Calculated properties

At the DFT-HSE06 level, a (010)-oriented surface of MgPb$_{3}$S$_{3}$Se (space group Cm) (6.1-Å-thick slab) shows a calculated smallest direct gap of 1.198 eV. According to DFT-r2SCAN, Al$_{2}$CoCu (space group Fm$\bar{3}$m) has a density of states within about 0.2 eV of the Fermi level of 0.517 states/eV per atom and a mean Fermi velocity of 5.471 10⁵ m/s. According to DFT-r2SCAN, a (101)-oriented surface of In$_{3}$La$_{5}$ (space group I4/mcm) (8.3-Å-thick slab) has a density of states within about 0.2 eV of the Fermi level of 1.061 states/eV per atom. At the DFT-HSE06 level, a (100)-oriented surface of CaLa$_{2}$N$_{4}$Th (space group I4/mmm) (7.7-Å-thick slab) shows an electron affinity of 1.27 eV. At the DFT-r2SCAN level, As substituting for O in KZn2BO3Br2 (space group R32) (1 in 12) shows a net spin moment of the cell of 1 μB and a largest spin moment on one atom of 0.247 μB. According to PET-OMAD-S (machine-learned potential), a neutral As-on-Sb antisite (site 3 of 3) in Al7As4Sb3 (space group Cm) (28-atom cell, from the pure elements) has a defect formation energy of -0.61 eV. At the SOGGA level, $\mathrm{As_{Si}}$ (site 4 of 5) in ordered WGe$_{0.25}$Si$_{1.75}$ (space group P4mm) (1 of 28 replaced) shows a density of states within about 0.4 eV of the Fermi level of 0.159 states/eV per atom. According to DFT (LDA), Al$_{2}$B$_{3}$GaN$_{6}$ (space group P31m) has an energy of formation of -1.16 eV/atom. According to MACE-MPA-0+D3(BJ) (machine-learned potential), Mg3Zn4CdS2Se2Te4 (space group P1) has a shear modulus (Hill average) of 17.99 GPa, a Young's modulus (Hill average) of 48.27 GPa, a highest zone-centre vibration of the computed cell of 341.5 cm⁻¹, an energy of mixing from Zn2Cd2SSeTe2 and Mg2Zn2SSeTe2 in the P-4 structure of 1.825 meV/atom, a Poisson's ratio (Hill average) of 0.342 and a longitudinal speed of sound in a polycrystal of 4.038 km/s. At the DFT-HSE06 level, neutral $\mathrm{Va_{Te}}$ (site 4 of 5) in ordered Mg$_{0.2}$Hg$_{0.6}$Zn$_{0.2}$Te (space group Cm) (30-atom cell, μ$_{i}$ = μ$_{i}$(pure element)) (remark: doubtful: it includes the strain energy of another functional's geometry) shows a defect formation energy of 3.86 eV. At the DFT-r2SCAN level, neutral $\mathrm{Va_{Te}}$ (site 1 of 2) in In$_{5}$Te$_{6}$ (space group C2/m) (33-atom supercell) shows a density of states within about 0.4 eV of the Fermi level of 0.331 states/eV per atom. According to r²SCAN+SOC, B substituting for Te (site 2 of 2) in ScTe (space group P63/mmc) (1 in 16) (remark: doubtful: it includes the strain energy of another functional's geometry) has a substitution energy of 2.10 eV. At the DFT-PBEsol level, a neutral Sn vacancy in Cd3Sn3WO12 (space group R3) (38-atom cell) shows a calculated widest gap near the Fermi level of 1.213 eV and a calculated gap between filled and empty levels of 0.000 eV. At the r²SCAN+SOC level, $\mathrm{K_{Ba}}$ in AuBaGe$_{2}$Pd (space group Cmme) (1 of 6 replaced) (remark: doubtful: it includes the strain energy of another functional's geometry) shows a substitution energy of 1.83 eV. According to DFT-PBEsol, Ag$_{2}$LaZn (space group R$\bar{3}$m) has a bulk modulus of 70 GPa. According to HSE03, neutral $\mathrm{Va_{Pt}}$ (next to 10 Pt) in AgPt$_{8}$ (space group I4/mmm) (27-atom supercell) has a density of states within about 0.4 eV of the Fermi level of 0.884 states/eV per atom. According to DFT-r2SCAN, a (10$\bar{1}$0)-oriented surface of In$_{5}$Sn (space group R32) (4.9-Å-thick slab) has a work function of 4.20 eV. According to OFR2, $\mathrm{In_{Hf}}$ in Hf$_{3}$La$_{2}$O$_{9}$ (space group I23) (1 of 6 replaced) has a net spin moment of the cell of 1 μB and a largest spin moment on one atom of 0.389 μB. At the HISS level, a (110)-oriented surface of AgAlAu$_{2}$ (space group P4/mmm) (6.6-Å-thick slab) shows a work function of 4.61 eV. According to DFT-r2SCAN, Al$_{4}$Ga$_{2}$LaPt (space group P4/mmm) has a lattice constant a of 4.286 Å, a lattice constant c of 8.225 Å, a density of 6.390 g/cm³, a mean distance to the nearest neighbour of 2.611 Å and a mean distance from Pt to its 8 nearest neighbours of 2.551 Å. At the PET-MAD-S 1.6 (machine-learned potential) level, a (001)-oriented surface of calcium hexafluorotitanate (space group Fm$\bar{3}$m) (4.1-Å-thick slab) shows a surface energy of 0.43 J/m2. At the TPSS level, neutral $\mathrm{Va_{W}}$ in tungsten(VI) oxide (space group P$\bar{4}$2$_{1}$m) (32-atom supercell) shows a calculated widest gap near the Fermi level of 1.464 eV and a calculated gap between filled and empty levels of 0.134 eV. In the lab, undoped WO3 (P21/c) shows a band gap of 2.7 eV (indirect). At the DFT-PBEsol level, neutral $\mathrm{Va_{K}}$ (site 3 of 3) in ordered Rb$_{0.5}$K$_{1.5}$AgSb (space group Pm) (32-atom supercell) (remark: doubtful: the moment doesn't fit the electron count, so bands are partly filled on this k-mesh) shows a net spin moment of the cell of 0.579 μB and a largest spin moment on one atom of 0.078 μB. According to HSE06+BSE, calcite lutetium borate (remark: doubtful) has a binding energy of the lowest direct exciton of 1.275 eV, an energy of the lowest bright exciton of 6.149 eV and a refractive index at 589 nm with excitons of 1.882.